Relaxed structures from a DFT study of these cases:
- N on Si's site with added H near the interface of SiO2 on Si(001) (model 3)
- N on Si's site near the interface of SiO2 on Si(001) (model 3)

They can include metastable forms and reference structures, such as a clean host or a free molecule. Learned potentials proposed many of the starting structures, and made any amorphous part.

A periodic cell (H7NO69Si132, charge -1, net moment 1 μB), relaxed in HSE06:
209
Lattice="10.8886 0 0 0 10.8886 0 0.5359 0.1607 30.0152" pbc="T T T"
O 2.844 8.167 0.18
O 8.341 2.689 0.277
Si 1.69 7.079 0.639
Si 1.316 1.258 0.734
Si 4.434 4.112 0.651
Si 3.957 9.292 0.659
Si 7.269 1.549 0.798
Si 7.492 7.361 0.803
Si 9.175 9.09 0.769
Si 9.459 3.753 0.861
Si 2.857 5.398 1.879
Si 8.357 5.498 1.998
Si 0.12 8.186 1.993
Si 5.609 8.187 1.966
Si 2.846 10.89 1.999
Si 5.699 2.756 2.074
Si 8.322 10.826 2.116
Si 0.074 2.59 2.192
Si 4.253 1.361 3.343
Si 1.524 4.058 3.337
Si 4.258 6.742 3.29
Si 7.019 4.138 3.42
Si 9.749 6.765 3.4
Si 1.484 9.536 3.377
Si 6.871 9.541 3.428
Si 9.662 1.238 3.535
Si 2.886 2.711 4.709
Si 5.592 5.438 4.738
Si 2.884 8.125 4.661
Si 8.308 8.138 4.705
Si 8.333 2.711 4.775
Si 0.2 5.403 4.752
Si 0.173 10.819 4.835
Si 5.561 10.905 4.778
Si 1.537 1.345 6.106
Si 6.947 1.369 6.114
Si 9.733 4.036 6.118
Si 4.242 4.066 6.088
Si 1.554 6.78 6.084
Si 6.966 6.783 6.093
Si 4.209 9.488 6.079
Si 9.658 9.465 6.122
Si 8.335 5.393 7.43
Si 0.154 8.108 7.442
Si 5.589 8.139 7.439
Si 8.314 10.876 7.449
Si 0.2 2.687 7.497
Si 5.593 2.717 7.46
Si 2.899 5.425 7.462
Si 2.871 10.855 7.452
Si 4.236 1.343 8.792
Si 9.682 1.333 8.829
Si 6.972 4.058 8.816
Si 9.704 6.726 8.791
Si 4.249 6.782 8.841
Si 1.498 9.489 8.796
Si 6.943 9.508 8.783
Si 1.586 4.043 8.851
Si 8.306 8.098 10.079
Si 5.56 10.857 10.126
Si 2.98 2.707 10.235
Si 8.308 2.688 10.191
Si 5.631 5.416 10.187
Si 11.064 5.377 10.164
Si 2.852 8.148 10.176
Si 11.043 10.843 10.164
Si 9.669 9.4 11.434
Si 1.544 1.332 11.494
Si 6.92 1.276 11.497
Si 9.67 4.074 11.535
Si 1.548 6.715 11.528
Si 6.971 6.807 11.519
Si 4.19 9.557 11.522
Si 4.414 4.03 11.654
Si 8.245 10.704 12.734
Si 11.066 2.681 12.812
Si 10.979 8.035 12.816
Si 5.554 8.176 12.812
Si 2.989 5.426 12.902
Si 8.332 5.48 12.863
Si 2.844 10.902 12.94
Si 5.744 2.578 13.072
Si 9.631 1.196 13.941
Si 1.415 9.42 14.109
N 6.964 3.232 14.165
Si 1.558 4.057 14.16
Si 6.859 9.491 14.232
Si 9.622 6.79 14.302
Si 4.29 6.883 14.272
Si 4.16 1.385 14.394
H 6.644 4.119 14.614
Si 8.185 2.471 15.181
Si 10.854 10.707 15.364
Si 11.053 5.368 15.503
Si 2.762 8.148 15.503
Si 8.197 8.159 15.636
Si 2.999 3.033 15.737
Si 5.824 5.811 15.666
Si 5.517 10.84 15.665
O 0.989 0.836 16.136
Si 9.854 3.609 16.454
Si 7.218 1.123 16.835
Si 4.216 4.712 16.83
Si 1.724 6.524 16.857
Si 3.942 9.587 16.893
Si 9.335 9.739 16.851
Si 0.646 2.072 17.123
O 2.137 2.725 17.153
Si 6.83 7.193 17.298
O 2.934 5.588 17.419
O 8.314 10.915 17.392
H 3.048 10.572 17.562
H 9.342 4.016 17.776
O 6.752 2.074 18.081
O 4.95 4.034 18.133
O 0.998 7.193 18.153
O 9.933 8.99 18.186
Si 5.351 8.594 18.425
O 11.028 1.42 18.518
Si 6.264 3.424 18.822
O 7.487 4.49 18.94
O 9.507 6.433 18.943
Si 10.554 7.675 18.903
Si 7.921 6.056 19.123
O 5.895 9.903 19.286
O 4.773 7.564 19.586
Si 10.829 1.318 20.103
O 5.812 3.048 20.319
O 10.992 8.151 20.391
O 9.257 1.258 20.536
O 0.607 10.814 20.629
O 0.623 2.63 20.72
O 7.691 6.358 20.728
O 4.561 0.792 20.844
Si 5.587 10.44 20.777
O 3.224 3.016 21.006
Si 4.672 2.362 21.214
Si 4.565 7.694 21.181
Si 10.868 9.477 21.299
O 1.551 4.994 21.439
O 6.974 10.959 21.407
O 3.038 7.282 21.511
Si 8.542 0.286 21.622
Si 1.753 3.374 21.579
O 4.912 9.221 21.614
O 9.289 9.742 21.566
O 5.519 6.715 22.041
Si 7.017 6.136 22.178
Si 2.301 6.109 22.334
O 6.979 4.574 22.636
O 5.181 2.573 22.74
O 0.724 9.228 22.707
O 8.74 0.923 23.089
O 1.526 2.843 23.086
O 3.427 5.278 23.146
O 1.311 6.769 23.419
O 7.762 6.958 23.366
Si 6.188 3.517 23.579
H 1.99 3.259 23.816
Si 0.655 8.159 23.909
O 10.028 7.845 24.3
O 7.183 2.561 24.419
Si 8.069 1.212 24.515
O 5.325 4.367 24.657
Si 3.908 5.124 24.664
Si 8.608 7.249 24.709
O 7.16 10.819 24.962
O 1.407 8.752 25.193
O 2.746 4.204 25.334
O 4.044 6.568 25.354
O 9.289 1.466 25.546
O 8.794 5.856 25.533
O 7.928 8.37 25.672
O 5.42 8.832 25.766
Si 6.866 9.56 25.946
H 2.885 10.655 25.94
O 0.76 2.677 26.188
Si 4.52 7.658 26.447
Si 2.152 9.48 26.423
Si 2.036 3.56 26.632
Si 10.148 2.243 26.66
O 9.37 3.633 26.999
Si 8.99 5.213 27.004
O 3.208 8.394 27.047
O 3.129 2.623 27.359
O 5.314 4.139 27.434
O 1.066 9.966 27.523
O 6.924 10.174 27.45
O 1.623 4.774 27.601
O 5.364 6.824 27.564
O 10.191 6.032 27.749
O 5.373 1.435 27.778
O 7.6 5.394 27.8
O 10.334 1.186 27.883
Si 4.581 2.817 28.036
Si 6.024 5.444 28.108
Si 6.157 0.221 28.525
Si 0.589 5.511 28.593
Si 11.025 10.769 28.573
O 9.942 9.739 29.209
O 1.405 6.691 29.331
O 5.114 10.179 29.339
H 7.747 7.274 29.387
O 7.223 0.917 29.508
O 4.429 3.124 29.617
O 10.928 4.424 29.64
O 5.797 5.343 29.715
H 2.419 2.365 29.79
O 0.991 0.346 29.856

A periodic cell (H7NO69Si132, charge -2, net moment 1 μB), relaxed in HSE06:
209
Lattice="10.8886 0 0 0 10.8886 0 0.5359 0.1607 30.0152" pbc="T T T"
O 2.844 8.167 0.181
O 8.343 2.686 0.282
Si 4.44 4.111 0.678
Si 1.694 7.082 0.665
Si 3.954 9.289 0.682
Si 1.327 1.264 0.762
Si 7.273 1.552 0.826
Si 7.5 7.364 0.837
Si 9.177 9.09 0.799
Si 9.459 3.745 0.888
Si 2.859 5.397 1.893
Si 8.366 5.495 2.014
Si 0.12 8.188 2.011
Si 5.608 8.191 1.98
Si 2.85 10.886 2.016
Si 5.706 2.759 2.095
Si 8.322 10.824 2.135
Si 0.071 2.579 2.211
Si 1.526 4.051 3.345
Si 4.258 6.744 3.302
Si 4.254 1.362 3.356
Si 7.025 4.143 3.438
Si 9.754 6.764 3.417
Si 1.486 9.534 3.393
Si 6.87 9.541 3.444
Si 9.657 1.234 3.556
Si 2.887 2.71 4.706
Si 0.205 5.396 4.749
Si 5.591 5.442 4.738
Si 2.887 8.123 4.657
Si 8.31 8.138 4.694
Si 8.332 2.714 4.774
Si 0.172 10.815 4.838
Si 5.558 10.906 4.779
Si 1.538 1.346 6.102
Si 6.947 1.371 6.111
Si 9.735 4.033 6.115
Si 4.241 4.065 6.083
Si 1.558 6.777 6.078
Si 6.97 6.788 6.088
Si 4.207 9.487 6.076
Si 9.655 9.458 6.117
Si 5.592 2.718 7.446
Si 2.902 5.423 7.448
Si 8.336 5.392 7.412
Si 0.154 8.103 7.422
Si 5.588 8.14 7.423
Si 2.87 10.854 7.437
Si 8.315 10.875 7.43
Si 0.2 2.686 7.484
Si 4.234 1.343 8.776
Si 9.681 1.331 8.812
Si 1.588 4.042 8.835
Si 6.974 4.057 8.798
Si 9.704 6.725 8.773
Si 4.25 6.782 8.825
Si 1.496 9.486 8.777
Si 6.943 9.509 8.766
Si 11.066 5.377 10.142
Si 8.307 8.099 10.055
Si 11.043 10.84 10.143
Si 5.559 10.857 10.107
Si 2.981 2.706 10.215
Si 8.308 2.686 10.17
Si 5.632 5.414 10.165
Si 2.852 8.148 10.155
Si 9.668 9.401 11.414
Si 1.545 1.33 11.472
Si 6.918 1.277 11.479
Si 9.674 4.072 11.512
Si 1.547 6.716 11.51
Si 6.971 6.808 11.495
Si 4.189 9.555 11.503
Si 4.414 4.03 11.634
Si 8.245 10.704 12.717
Si 11.068 2.68 12.791
Si 8.343 5.486 12.832
Si 10.978 8.038 12.798
Si 5.554 8.174 12.793
Si 2.99 5.426 12.884
Si 2.842 10.901 12.921
Si 5.743 2.579 13.054
Si 9.634 1.196 13.924
Si 1.558 4.057 14.142
Si 1.414 9.422 14.095
N 6.957 3.227 14.159
Si 6.857 9.491 14.214
Si 9.621 6.792 14.283
Si 4.291 6.881 14.258
Si 4.157 1.385 14.376
H 6.643 4.114 14.606
Si 8.184 2.469 15.163
Si 10.849 10.705 15.352
Si 11.052 5.368 15.484
Si 2.762 8.147 15.489
Si 8.189 8.154 15.622
Si 5.515 10.84 15.649
Si 2.996 3.033 15.722
Si 5.817 5.807 15.665
O 0.974 0.822 16.154
Si 9.848 3.612 16.436
Si 7.217 1.124 16.817
Si 4.207 4.712 16.825
Si 1.719 6.524 16.841
Si 9.326 9.735 16.834
Si 3.942 9.587 16.88
Si 0.637 2.077 17.117
O 2.13 2.725 17.14
Si 6.825 7.194 17.292
O 2.923 5.585 17.417
O 8.31 10.915 17.383
H 3.05 10.571 17.556
H 9.335 4.021 17.758
O 6.749 2.079 18.064
O 4.939 4.034 18.135
O 0.991 7.194 18.139
O 9.923 8.991 18.176
Si 5.347 8.596 18.417
O 11.023 1.451 18.528
Si 6.258 3.424 18.811
O 7.478 4.492 18.944
O 9.503 6.432 18.942
Si 10.548 7.676 18.889
Si 7.915 6.058 19.119
O 5.886 9.904 19.288
O 4.768 7.567 19.585
Si 10.824 1.325 20.108
O 5.811 3.034 20.309
O 10.99 8.152 20.379
O 9.252 1.261 20.545
O 0.6 10.814 20.62
O 7.695 6.358 20.731
O 0.619 2.624 20.751
Si 5.583 10.436 20.779
O 4.554 0.787 20.856
O 3.223 3.015 21.004
Si 4.672 2.36 21.212
Si 4.565 7.691 21.18
Si 10.864 9.475 21.289
O 6.97 10.957 21.408
O 1.551 4.989 21.459
O 3.04 7.275 21.516
Si 8.538 0.282 21.627
Si 1.758 3.37 21.595
O 4.911 9.217 21.618
O 9.284 9.738 21.558
O 5.521 6.712 22.038
Si 7.021 6.136 22.181
Si 2.303 6.108 22.348
O 6.98 4.574 22.637
O 5.18 2.578 22.737
O 0.72 9.226 22.697
O 8.738 0.907 23.097
O 1.552 2.836 23.104
O 3.427 5.279 23.162
O 1.308 6.775 23.424
O 7.76 6.955 23.374
Si 6.188 3.516 23.581
H 2.003 3.262 23.837
Si 0.652 8.167 23.909
O 10.023 7.857 24.296
O 7.184 2.555 24.413
Si 8.072 1.208 24.525
O 5.326 4.362 24.66
Si 3.91 5.123 24.681
Si 8.608 7.252 24.719
O 7.163 10.819 24.979
O 1.408 8.768 25.185
O 2.747 4.208 25.351
O 4.056 6.57 25.361
O 9.297 1.476 25.543
O 8.807 5.862 25.54
O 7.927 8.372 25.679
O 5.421 8.834 25.787
Si 6.867 9.563 25.971
H 2.888 10.654 25.955
O 0.764 2.681 26.201
Si 2.146 9.482 26.433
Si 4.521 7.657 26.466
Si 10.15 2.245 26.673
Si 2.04 3.562 26.655
O 9.369 3.635 26.999
Si 8.996 5.218 27.017
O 3.198 8.388 27.046
O 3.137 2.624 27.369
O 5.319 4.139 27.443
O 1.051 9.964 27.519
O 6.928 10.178 27.47
O 1.624 4.774 27.62
O 5.36 6.821 27.579
O 5.377 1.433 27.788
O 7.599 5.402 27.796
O 10.199 6.03 27.757
O 10.329 1.182 27.884
Si 4.588 2.817 28.055
Si 6.027 5.442 28.128
Si 6.157 0.222 28.553
Si 0.59 5.51 28.622
Si 11.029 10.773 28.59
O 9.953 9.748 29.234
O 1.408 6.689 29.35
H 7.749 7.269 29.421
O 5.11 10.176 29.353
O 7.22 0.924 29.529
O 4.439 3.127 29.629
O 10.92 4.419 29.653
O 5.806 5.337 29.729
O 1.026 0.366 29.838
H 2.435 2.39 29.84

A periodic cell (H7NO69Si132, charge -2), relaxed in HSE06:
209
Lattice="10.8886 0 0 0 10.8886 0 0.5359 0.1607 30.0152" pbc="T T T"
O 2.852 8.171 0.177
O 8.352 2.692 0.273
Si 1.699 7.083 0.645
Si 1.327 1.265 0.74
Si 4.446 4.117 0.66
Si 3.964 9.295 0.664
Si 7.278 1.554 0.804
Si 7.502 7.37 0.804
Si 9.186 9.098 0.777
Si 9.468 3.756 0.863
Si 2.867 5.403 1.885
Si 8.37 5.507 1.993
Si 0.132 8.193 1.999
Si 5.619 8.194 1.97
Si 2.858 10.896 2.002
Si 5.713 2.765 2.08
Si 8.332 10.834 2.123
Si 0.083 2.595 2.195
Si 4.265 1.368 3.348
Si 1.533 4.063 3.343
Si 4.27 6.748 3.296
Si 7.037 4.15 3.42
Si 9.758 6.771 3.404
Si 1.496 9.543 3.383
Si 6.881 9.547 3.435
Si 9.672 1.246 3.543
Si 2.9 2.717 4.715
Si 5.611 5.445 4.741
Si 2.896 8.133 4.667
Si 8.318 8.144 4.712
Si 5.571 0.025 4.784
Si 8.346 2.724 4.78
Si 0.21 5.41 4.758
Si 0.185 10.827 4.841
Si 1.55 1.354 6.112
Si 6.957 1.385 6.114
Si 9.745 4.045 6.13
Si 4.262 4.073 6.087
Si 1.567 6.786 6.089
Si 6.978 6.791 6.105
Si 4.221 9.496 6.087
Si 9.668 9.474 6.127
Si 8.345 5.4 7.445
Si 0.164 8.113 7.446
Si 5.6 8.151 7.449
Si 8.324 10.895 7.446
Si 0.218 2.697 7.507
Si 5.608 2.728 7.468
Si 2.922 5.431 7.459
Si 2.883 10.865 7.461
Si 9.689 1.348 8.834
Si 4.248 1.353 8.803
Si 6.98 4.064 8.835
Si 9.717 6.736 8.801
Si 4.267 6.783 8.848
Si 1.507 9.495 8.8
Si 6.956 9.532 8.783
Si 1.616 4.054 8.851
Si 8.302 8.111 10.073
Si 5.573 10.873 10.141
Si 3 2.718 10.249
Si 8.333 2.708 10.209
Si 0.193 5.369 10.157
Si 5.654 5.436 10.21
Si 2.863 8.149 10.177
Si 11.047 10.85 10.165
Si 9.672 9.403 11.432
Si 1.542 1.341 11.493
Si 6.932 1.302 11.514
Si 9.656 4.141 11.544
Si 1.549 6.718 11.524
Si 7.036 6.798 11.532
Si 4.198 9.556 11.528
Si 4.441 4.037 11.679
Si 8.245 10.704 12.739
Si 11.047 2.704 12.784
Si 10.957 8.014 12.817
Si 5.575 8.162 12.796
Si 8.177 5.333 12.933
Si 2.989 5.427 12.903
Si 2.813 10.877 12.939
Si 5.714 2.546 13.117
Si 9.628 1.212 13.935
Si 1.386 9.399 14.109
Si 1.547 4.053 14.151
Si 9.568 6.731 14.215
Si 6.855 9.481 14.236
Si 4.296 6.884 14.266
Si 4.119 1.342 14.39
N 6.785 3.059 14.396
H 6.565 4.017 14.741
Si 8.165 2.414 15.234
Si 10.828 10.7 15.359
Si 11.021 5.367 15.47
Si 2.749 8.131 15.498
Si 8.202 8.121 15.606
Si 2.986 3.015 15.72
Si 5.809 5.801 15.675
Si 5.505 10.825 15.668
O 0.965 0.802 16.164
Si 9.838 3.604 16.447
Si 4.199 4.694 16.822
Si 1.705 6.493 16.839
Si 9.318 9.697 16.841
Si 7.221 1.065 16.874
Si 3.934 9.564 16.89
Si 0.629 2.067 17.113
O 2.123 2.711 17.141
Si 6.825 7.189 17.286
O 2.903 5.547 17.417
O 8.281 10.831 17.448
H 3.048 10.546 17.576
H 9.368 4.014 17.785
O 6.749 2.033 18.115
O 4.934 3.994 18.123
O 0.998 7.15 18.159
O 9.944 8.955 18.172
Si 5.351 8.582 18.42
O 11.017 1.443 18.529
Si 6.25 3.4 18.815
O 7.466 4.473 18.942
Si 10.552 7.641 18.892
O 9.499 6.404 18.952
Si 7.906 6.041 19.105
O 5.876 9.894 19.299
O 4.777 7.551 19.593
Si 10.813 1.308 20.103
O 5.794 3.043 20.323
O 10.983 8.126 20.386
O 9.239 1.24 20.538
O 0.589 10.797 20.617
O 7.678 6.35 20.719
O 0.599 2.605 20.764
Si 5.573 10.425 20.787
O 4.551 0.781 20.87
O 3.207 2.999 21.019
Si 4.662 2.354 21.219
Si 4.562 7.681 21.182
Si 10.857 9.456 21.282
O 6.961 10.937 21.428
O 1.535 4.975 21.462
O 3.034 7.262 21.512
Si 8.532 0.264 21.622
Si 1.74 3.355 21.599
O 4.896 9.208 21.628
O 9.279 9.72 21.566
O 5.514 6.709 22.054
Si 7.016 6.13 22.169
Si 2.297 6.095 22.339
O 6.983 4.569 22.634
O 5.172 2.576 22.747
O 0.72 9.216 22.693
O 8.743 0.903 23.089
O 1.532 2.833 23.114
O 3.426 5.267 23.151
O 1.313 6.763 23.428
O 7.766 6.95 23.36
Si 6.19 3.514 23.574
H 2.007 3.256 23.832
Si 0.655 8.157 23.9
O 10.029 7.847 24.301
O 7.187 2.556 24.411
Si 8.075 1.209 24.511
O 5.336 4.369 24.658
Si 3.917 5.122 24.665
Si 8.608 7.246 24.702
O 7.166 10.82 24.971
O 1.408 8.76 25.182
O 2.761 4.204 25.346
O 4.054 6.57 25.349
O 9.298 1.474 25.538
O 8.8 5.856 25.53
O 7.926 8.366 25.667
O 5.422 8.837 25.773
H 2.893 10.652 25.938
Si 6.871 9.56 25.951
O 0.768 2.683 26.195
Si 4.523 7.658 26.447
Si 2.153 9.48 26.417
Si 2.046 3.563 26.641
Si 10.153 2.246 26.659
O 9.374 3.635 26.995
Si 8.998 5.217 27.003
O 3.205 8.39 27.039
O 3.138 2.624 27.368
O 5.323 4.14 27.436
O 1.067 9.968 27.514
O 6.933 10.173 27.455
O 1.634 4.78 27.605
O 5.367 6.824 27.562
O 10.201 6.033 27.745
O 5.383 1.436 27.778
O 7.606 5.4 27.796
O 10.335 1.186 27.877
Si 4.592 2.818 28.043
Si 6.031 5.446 28.111
Si 6.167 0.222 28.531
Si 0.597 5.515 28.597
Si 11.034 10.774 28.573
O 9.954 9.746 29.212
O 1.411 6.695 29.334
O 5.12 10.18 29.338
H 7.757 7.291 29.385
O 7.232 0.922 29.51
O 4.445 3.128 29.621
O 10.933 4.421 29.633
O 5.806 5.347 29.715
O 1.012 0.359 29.841
H 2.432 2.376 29.801
